DFT results

Within HSE06-D3(BJ)//r²SCAN+rVV10, the reaction O-H* + Ru(dmpd)2 → O-Ru(dmpd)* + Hdmpd (Ru(dmpd)2 = bis(2,4-dimethylpentadienyl)ruthenium) at a full inhibitor layer of bis(dimethylamino)dimethylsilane (bound by SiMe2(NMe2)2 + H* → SiC4H12N* + C2H7N; 2.1 per nm²), less one molecule per cell, on amorphous SiO2 with 4.1 OH per 100 Å² of surface (in-plane cell area 1.45 nm²) (remark: not checked against measurements; one patch of a glass that a learned potential made; the reference layer relaxed to a lower form; the slab has a lower form) is found to have an apparent barrier (transition state vs. separated reactants) of 0.59 eV, an E_TS − E_IS, with the adsorbed state as initial state (IS) of 1.45 eV, a shift of the transition-state energy by the inhibitor, inhibited less uninhibited surface, each at its best site of 0.41 eV, an energy of the adsorbed products relative to the separated reactants of -0.30 eV and an E(separated products) − E(separated reactants) of 0.96 eV.